With r2SCAN+D3(BJ), we obtain for a nanosheet of monoclinic Se2 Sn1 Te2 Ti1 (space group Pm) (layer count 1) an E_form of -0.55 eV per atom.
With LDA, we obtain for TiVO4 (space group I-4m2) (remark: doubtful: it includes the strain energy of another functional's geometry) an E_form of -2.97 eV per atom.
Calculations on TaNbN (space group P3m1) with BLYP (remark: doubtful: it includes the strain energy of another functional's geometry) yield an E_form of -0.82 eV per atom.
With PBEsol, we obtain for TiSn2S3Se3 (space group P3m1) (remark: doubtful: it includes the strain energy of another functional's geometry) an E_form of -0.64 eV per atom.
With r2SCAN+rVV10, we obtain for a nanosheet of monoclinic Ge2 P3 Si1 (space group Cm) (layer count 1) (remark: doubtful: it includes the strain energy of another functional's geometry) an E_form of 0.00 eV per atom.
With PET-OMat-S (machine-learned potential), we obtain for monoclinic Au5 Cu1 Ni2 (space group P2/m) an E_form of 0.08 eV per atom.
With SevenNet-l3i5 (machine-learned potential), we obtain for tetragonal Cu1 O2 Sn1 (space group P4mm) (remark: doubtful: it includes the strain energy of another functional's geometry) an E_form of -0.85 eV per atom.
With PET-OMAD-S+D3(BJ) (machine-learned potential), we obtain for a nanosheet of monoclinic Mo1 S4 W1 (space group Cm) (layer count 1) an E_form of -0.90 eV per atom.
Calculations on tetragonal As1 Nb1 (space group I4_1md) with PBEsol yield an E_form of -0.74 eV per atom.
With PBEsol, we obtain for trigonal Ag5 Co3 Pd1 Sn3 (space group P3m1) an E_form of 0.09 eV per atom.
With PBEsol, we obtain for monoclinic Mo2 O12 Te1 W1 (space group Cm) an E_form of -1.76 eV per atom.
Calculations on CsAgO (space group I4/mmm) with PBE (remark: doubtful: it includes the strain energy of another functional's geometry) yield an E_form of -0.78 eV per atom.
With r2SCAN, we obtain for tetragonal As2 In5 P3 (space group I-4m2) (remark: doubtful: it includes the strain energy of another functional's geometry) an E_form of -0.37 eV per atom.
Experiment gives TlSe (I4/mcm) a formation enthalpy of -61 kJ/mol (α, 298.15 K, electrochemical cell). Calculations on tetragonal TlSe with PBEsol yield an E_form of -0.25 eV per atom.
With PBE+D3(BJ), we obtain for monoclinic Se8 Ta1 Zr3 (space group P2/m) an E_form of -1.20 eV per atom.
Calculations on a nanosheet of 2H-NbS2 (space group P6_3/mmc) (layer count 1) with SevenNet-l3i5 (machine-learned potential) (remark: doubtful: it includes the strain energy of another functional's geometry) yield an E_form of -1.02 eV per atom.
With PBE, we obtain for trigonal Fe2 N3 V1 (space group P3m1) (remark: doubtful: it includes the strain energy of another functional's geometry) an E_form of -0.50 eV per atom.
Calculations on monoclinic Au1 Pt2 (space group C2/c) with PBEsol yield an E_form of 0.07 eV per atom.
Calculations on NaSr3IrO6 (space group R-3c) with LDA (remark: doubtful: it includes the strain energy of another functional's geometry) yield an E_form of -2.56 eV per atom.
With PBEsol+D3(BJ), we obtain for monoclinic As1 Ga1 In5 Sb5 (space group Cm) (remark: doubtful: it includes the strain energy of another functional's geometry) an E_form of 0.00 eV per atom.
Calculations on monoclinic C2 Hf3 Si2 Zr1 (space group Pm) with r2SCAN yield an E_form of -0.45 eV per atom.
With RPBE, we obtain for monoclinic Ge1 O8 Si2 Sn1 (space group Pm) (remark: doubtful: it includes the strain energy of another functional's geometry) an E_form of -1.79 eV per atom.
Calculations on LiNbO2 (space group P63/mmc) with r2SCAN yield an E_form of -2.61 eV per atom.
Calculations on Zn2SnSiO6 (space group R3) with PBEsol yield an E_form of -1.89 eV per atom.